formula  symmetry  case  method  remark  result
AuSrP(001) surface  P2$_{1}$3, cubic  13.1 Å slab  HISS  -  calculated smallest valence-to-conduction band gap at the same k-point 1.150 eV
Ti$_{3}$NSe(110) surface  Cmcm, orthorhombic  9.2 Å slab  HSE06 hybrid DFT  doubtful: it includes the strain energy of another functional's geometry  E$_{surf}$ 1.65 J/m2
Fe$_{3}$RuY$_{2}$(10$\bar{1}$0) surface  P6$_{3}$/mmc, hexagonal  4.4 Å slab  HSE06 hybrid DFT  doubtful: it includes the strain energy of another functional's geometry  E$_{surf}$ 1.00 J/m2
Al$_{5}$CuY$_{3}$(10$\bar{1}$0) surface  P$\bar{6}$2m, hexagonal  6.0 Å slab  DFT (PBEsol)  -  vacuum work function 3.39 eV
TiGeO$_{4}$(100) surface  C2/m, monoclinic  9.3 Å slab  DFT (PBEsol)  -  IP 6.21 eV
SnHf$_{3}$N$_{2}$  P6$_{3}$/mmc, hexagonal  neutral Hf vacancy ($\mathrm{V_{Hf}}$) (3-fold site), supercell size: 36 atoms  vdW-DF3-opt2  -  average DOS within approximately ±0.4 eV of the Fermi level 0.354 states/eV per atom
Al$_{3}$Au$_{2}$IrZrHf$_{2}$  Amm2, orthorhombic  Na atom occupying a Zr lattice site ($\mathrm{Na_{Zr}}$), 1 out of 4  HSE06 hybrid DFT  -  average DOS within approximately ±0.4 eV of the Fermi level 0.402 states/eV per atom
Ta2CrRu  Fm-3m  -  TM  -  average DOS within approximately ±0.4 eV of the Fermi level 0.362 states/eV per atom
V$_{4}$C$_{3}$Si  P6$_{3}$/mmc, hexagonal  Ta atom occupying a vanadium lattice site ($\mathrm{Ta_{V}}$) (6-fold site), 4.17% Ta-doped  r2SCAN meta-GGA  -  cell parameter a 2.941 Å; c-axis lattice parameter 21.77 Å; average of the 6 shortest interatomic distances from the doping site 2.147 Å; ΔV/V (per-atom volumes) 1.182 %
vacancy-ordered double perovskite rubidium hexaiodotellurate  P4/mnc, tetragonal  neutral antisite I on the Te sublattice ($\mathrm{I_{Te}}$), relative to the pure elements, supercell of 36 atoms  r2SCAN meta-GGA  -  defect formation enthalpy ΔH$_{f}$ 2.06 eV
Fr2Zn2Te3  C2/m  (010) surface, 8.9 Å film  HSE12s  doubtful: the cells may differ in a second way, such as a distortion that only some of them made, so their differences needn't come from the stated change  electron affinity χ 2.43 eV
Pb3Sn2HgTe6  P-1  Sb substituting for Te (next to 3 Pb and 3 Sn), 1 in 18  DFT (PBEsol)  -  average DOS within approximately ±0.4 eV of the Fermi level 0.340 states/eV per atom